SnMg2SiP4 in Pm | r2SCANh | calculated least direct gap: 1.42 eV | density: 2.91 g/cm³ | energy above competing phases: 53 meV/atom
HfOF2 in Pca21 | DFT (PBE) | calculated least direct gap: 4.85 eV